* dissociation of adsorbed NHN into adsorbed NH and N on Mo(110): harmonic transition-state theory on r²SCAN+rVV10//rev-vdW-DF2 (remark: the same calculation in rev-vdW-DF2 missed its lab check on barriers) base-10 logarithm of the forward reaction rate constant in s⁻¹ at 200 °C 9.8, base-10 logarithm of the forward reaction rate constant in s⁻¹ at 300 °C 10.5, base-10 logarithm of the forward reaction rate constant in s⁻¹ at 400 °C 10.9, log₁₀(k_−1/s⁻¹), reverse step, per site with θ = 1 for each reacting adsorbate, T = 300 °C -10.3